Computed values

Task: estimate the hybrid DFT (HSE06) result for YLuNb2O8 (P-1) (2/2 SL).
Answer: mean nearest-neighbour (NN) distance of lutetium for a coordination number of 8 2.334 Å